Compound & Space group & Case & observed & Functional & Remark & Result \\
\hline
CaSb$_{2}$S$_{3}$O & Cm & - & - & r²SCAN & - & electron band mass 0.49 m_e \\
MgNbCo$_{2}$ & P4/mmm & - & - & PBEsol & - & ΔH$_{f}$ -0.1 eV per atom \\
HgCl$_{2}$ & P3m1 & - & HgCl2 (Pnma): band gap = 4.4 eV & HSE06 & - & theoretical energy band gap 3.3 eV \\
HfPd2Si & P63/mmc & on the lattice of HfPd2Al & - & r²SCAN & - & bulk resistivity at room temperature 45 micro-ohm cm \\
AlNbO4 & I-4m2 & -1% biaxial strain in the (001) plane & - & r²SCAN & - & strain energy 2.722 meV atom⁻¹; average in-plane stress (σ$_{xx}$ + σ$_{yy}$)/2 (tensile > 0) -3.592 GPa \\
Ba$_{2}$HfPdO$_{6}$ & Fm$\bar{3}$m & - & - & r2SCAN+rVV10 & - & theoretical direct band gap 1.458 eV \\
AgAl & P4$_{2}$/mmc & - & - & LDA & - & DOS within ~0.2 eV of E$_{F}$ 0.291 states/eV per atom \\
MgZnTe2 & Pmc21 & - & - & HSE06 & - & theoretical energy band gap 2.6 eV \\
MgGa$_{2}$SnN$_{4}$ & I$\bar{4}$2m & - & - & WC & - & hole eff. mass (directional harmonic avg.) 0.346 m_e \\
Al$_{4}$NPAs$_{2}$ & P$\bar{4}$2m & (001) in-plane biaxial strain of -2% & - & PBEsol & without LO-TO splitting & highest-frequency Γ mode without LO–TO splitting 522 1/cm \\
CdZnSi2As4 & I-4 & - & - & PBEsol+D3 & - & ΔH$_{f}$ -0.1 eV per atom \\
Cs$_{4}$Au$_{2}$HCl & P2/m & - & - & PET-OMat-S (machine-learned potential) & - & bulk modulus K 9 GPa \\
Sr$_{2}$MgBN$_{3}$ & P4/mmm & - & - & MACE-MPA-0 (machine-learned potential) & - & ΔH$_{f}$ -0.8 eV per atom \\
Ta2Nb2AsN3 & Pmm2 & +0.8% biaxial strain in the (001) plane & - & HSE06 & - & theoretical direct band gap 0.698 eV; strain energy 3.036 meV atom⁻¹; average in-plane stress (σ$_{xx}$ + σ$_{yy}$)/2 (tensile > 0) 4.908 GPa \\
Ti$_{2}$PdN & R3m & - & - & PBEsol & without LO-TO splitting & highest-frequency Γ mode without LO–TO splitting 617 1/cm \\
Ag$_{3}$Au$_{5}$ & Amm2 & - & - & HSE06 & - & DOS within ~0.4 eV of E$_{F}$ 0.255 states/eV per atom; highest phonon frequency at q = 0 for the cell used in the calculation 156.0 1/cm; enthalpy of mixing ΔH$_{mix}$ with respect to pure P63/mmc gold and P63/mmc silver -54.75 meV atom⁻¹ \\